DFT results

PBEsol+D3 predicts that antiperovskite Sr3SnO in Pm-3m (-0.8% uniaxial strain along [001]) has a min. optical phonon freq. at Γ (imag. as negative) of 87.49 cm-1.

GGA-PBEsol predicts that Ca2N2S in C2/c (+0.8% uniaxial strain along [010]) has a min. optical phonon freq. at Γ (imag. as negative) of 92.45 cm-1.

GGA-PBEsol gives tetragonal ordered Mg0.5Zn0.5Se0.5S0.5 in No. 109 a min. optical phonon freq. at Γ (imag. as negative) of -60.79 cm-1.

GGA-PBEsol predicts that LaLuO3 in P-6m2 has a min. optical phonon freq. at Γ (imag. as negative) of 82.31 cm-1, an ε_∞ (isotropic average) of 3.743, a long-wavelength refractive index n_∞ averaged over polarisation directions of 1.935 and an extraordinary minus ordinary refractive index of 0.275.

r²SCAN gives rhombohedral AlN in No. 160 a min. optical phonon freq. at Γ (imag. as negative) of 144.4 cm-1, an average lattice thermal conductivity at 300 K of 225.6 W/m·K, a κ_lat ⊥ c at 300 K of 248.3 W/m·K, a c-axis phonon thermal conductivity κ_ph at T = 300 K of 180.1 W/m·K and an orientation-averaged phonon thermal conductivity at 300 K for isotopically pure material of 225.8 W/m·K. In experiments on AlN (2H, P63mc), the thermal conductivity is 2.85 W/(cm K). In experiments on AlN (phase not stated), the thermal conductivity is 266 W/(m K) (ceramic, 293 K, sintered 96 h at 1900 C with Y2O3, grain boundary phase eliminated, 0.04 wt% O, laser flash).

HSE06 predicts that hexagonal MgSn5 in No. 189 has a min. optical phonon freq. at Γ (imag. as negative) of 13.31 cm-1.

r²SCAN gives cubic Lu3GaC in No. 221 a min. optical phonon freq. at Γ (imag. as negative) of 86.23 cm-1.

PET-OMat-S (machine-learned potential) predicts that orthorhombic In5Sb3S3 in No. 25 has a min. optical phonon freq. at Γ (imag. as negative) of -27.80 cm-1.

vdW-DF-cx predicts that orthorhombic HOF in No. 19 (at 4 GPa) has a min. optical phonon freq. at Γ (imag. as negative) of 104.6 cm-1.

HSE06 predicts that trigonal SrMgAu2Sn2 in No. 164 (on the lattice of SrMgAu2Ga2) has a min. optical phonon freq. at Γ (imag. as negative) of 52.10 cm-1.

PET-OMat-S (machine-learned potential) predicts that hexagonal Ti4C2SbAs in No. 187 has a min. optical phonon freq. at Γ (imag. as negative) of 90.93 cm-1.

MACE-MPA-0 (machine-learned potential) predicts that InGa3Sb3As in Pmm2 (+0.75% uniaxial strain along [100]) has a min. optical phonon freq. at Γ (imag. as negative) of 44.05 cm-1.

PET-OMat-S (machine-learned potential) predicts that rhombohedral ordered In0.8Ga0.2As0.4Sb0.6 in No. 160 has a min. optical phonon freq. at Γ (imag. as negative) of 24.96 cm-1, an average lattice thermal conductivity at 300 K of 7.411 W/m·K, a κ_lat ⊥ c at 300 K of 7.974 W/m·K and an orientation-averaged phonon thermal conductivity at 300 K for isotopically pure material of 7.440 W/m·K.

EAM (force field) predicts that tetragonal Ti8Mo2NiPt in No. 139 (+1.5% biaxial strain in the (100) plane, other dimensions held) has a min. optical phonon freq. at Γ (imag. as negative) of 56.52 cm-1.

r²SCAN predicts that orthorhombic PdSb2 in No. 58 (+2.4% uniaxial strain along [010], other dimensions held) has a min. optical phonon freq. at Γ (imag. as negative) of 72.88 cm-1.

PET-MAD-S 1.6 (machine-learned potential) gives Sc2AlN3 in C2/m (+0.75% shear strain between [010] and [100]) a min. optical phonon freq. at Γ (imag. as negative) of 106.7 cm-1.

GGA-PBEsol gives rhombohedral AgIrS2 in No. 160 a min. optical phonon freq. at Γ (imag. as negative) of 21.94 cm-1.

GGA-PBEsol gives rhombohedral Cs2K2ZnP2 in No. 166 (-0.75% biaxial strain in the (11-20) plane) a min. optical phonon freq. at Γ (imag. as negative) of 40.57 cm-1, an ε_∞ (isotropic average) of 5.069 and a long-wavelength refractive index n_∞ averaged over polarisation directions of 2.251.

HSE06+D3 gives trigonal SeP2O6F2 in No. 147 a min. optical phonon freq. at Γ (imag. as negative) of -82.71 cm-1.

r²SCAN predicts that monoclinic SrGeTa2O8 in No. 12 (on the lattice of SrGeV2O8) has a min. optical phonon freq. at Γ (imag. as negative) of 27.65 cm-1, an ε_∞ (isotropic average) of 3.418 and a long-wavelength refractive index n_∞ averaged over polarisation directions of 1.849.

GGA-PBEsol predicts that MgPb2SnTe4 in P2/m has a min. optical phonon freq. at Γ (imag. as negative) of 29.49 cm-1.

PET-OMAD-S (machine-learned potential) gives rhombohedral ordered Cd0.5Mg0.5Se0.25Te0.75 in No. 160 a min. optical phonon freq. at Γ (imag. as negative) of 23.26 cm-1, an average lattice thermal conductivity at 300 K of 4.301 W/m·K, a κ_lat ⊥ c at 300 K of 4.810 W/m·K and an orientation-averaged phonon thermal conductivity at 300 K for isotopically pure material of 4.386 W/m·K.

rVV10 predicts that Zr2S2SeTe in P3m1 (+1.5% biaxial strain in the (0001) plane, other dimensions held) has a min. optical phonon freq. at Γ (imag. as negative) of 24.01 cm-1.

rev-vdW-DF2 gives Ca2AuIn in P4/mmm a min. optical phonon freq. at Γ (imag. as negative) of 71.61 cm-1.

HSE06 gives tetragonal AgZn2InSe4 in No. 121 (-3% biaxial strain in the (001) plane) a min. optical phonon freq. at Γ (imag. as negative) of 46.17 cm-1.

HISS predicts that Mo2In3Sb in Fmm2 has a min. optical phonon freq. at Γ (imag. as negative) of 92.98 cm-1.

GGA-PBEsol predicts that cubic TiFeIrZn in No. 216 has a min. optical phonon freq. at Γ (imag. as negative) of 178.6 cm-1.

PET-OMat-S (machine-learned potential) predicts that CeZn2GaAl in Imm2 has a min. optical phonon freq. at Γ (imag. as negative) of 66.29 cm-1.

r²SCAN predicts that cubic ScIrNiIn in No. 216 has a min. optical phonon freq. at Γ (imag. as negative) of 124.1 cm-1.

GGA-PBEsol gives trigonal Hf2C in No. 164 a min. optical phonon freq. at Γ (imag. as negative) of 131.2 cm-1.

HSE06 gives rhombohedral TiNbC2 in No. 160 a min. optical phonon freq. at Γ (imag. as negative) of 193.5 cm-1.

GGA-PBEsol gives orthorhombic CaLaPdZn2 in No. 44 (+1.2% biaxial strain in the (100) plane) a min. optical phonon freq. at Γ (imag. as negative) of 75.90 cm-1.